{"compound": "K2TlSbO3", "space_group": "Cm", "method": "DFT (r2SCAN)", "volume [Å^3/atom]": 24.1}
{"compound": "Ga1 Pt1 Se1", "space_group": "P21/c", "method": "DFT (r2SCAN)", "volume [Å^3/atom]": 18.8}